DFT results

We ran r²SCAN ΔSCF on r²SCAN+rVV10 geometries on a surface Zn atom (bonded to 4 O; 1.7 Å below the adsorbate-free surface's top heavy atom) beside intact adsorbed SiH3(NiPr2) on pristine surface of amorphous InGaZnO4 (surface concentration Γ = 0.86 nm⁻²) (remark: its lab check passed, but had no case like this; one small patch, and a learned potential made the glass; partly dissociated, with a bond stretched by over 18%; at best metastable, as a reacted form is lower; a bond of the surface opens) and found that its Zn 2p3/2 core-level shift with respect to the substrate line is 0.03 eV, its initial-state component of the Zn 2p3/2 binding energy shift with respect to the substrate line is -0.12 eV and its core-hole screening contribution to the Zn 2p3/2 BE shift relative to the substrate signal is 0.15 eV.
When the reaction Ru(dmpd)* + H2 → RuH* + Hdmpd on amorphous SiO2 with 4.1 OH per nm², carrying the product of O-H* + Ru(dmpd)2 → O-Ru(dmpd)* + Hdmpd (supercell area 1.45 nm², p_gas = 10 Pa) is calculated with transition-state theory on rev-vdW-DF2//r²SCAN+rVV10 (remark: not checked against measurements; one patch of a glass that a learned potential made; the precursor's own reaction is doubtful; the slab has a lower form), the Arrhenius activation energy for desorption of the gaseous product at 250 °C is 3.00 eV and the log10 of the desorption rate constant of the gaseous product in s⁻¹ at 250 °C is -8.2.